With ωB97X-D3(BJ), we obtain for gaseous TiClBr3 (name: tribromochlorotitanium) a Ti-Cl distance of 2.153 Å, a Ti-Br distance (center to ligand) of 2.299 Å, a Br-Ti-Br angle of 109 degrees and a Br-Ti-Cl angle of 110 degrees.
Calculations on the reactant-side complex (gas-phase protolysis, TiCl4 + H2O2 → Ti(OOH)Cl3 + HCl) (spin singlet) with ωB97X-D3(BJ) yield a Ti-Cl distance (bond that the reaction breaks) of 2.22 Å, a Ti-Cl Mayer bond order (bond that the reaction breaks) of 1.04, a H-O distance (bond that the reaction breaks) of 0.98 Å, a H-O Mayer bond order (bond that the reaction breaks) of 0.94, a Ti-O distance (bond that the reaction forms) of 2.32 Å and a Ti-O Mayer bond order (bond that the reaction forms) of 0.32.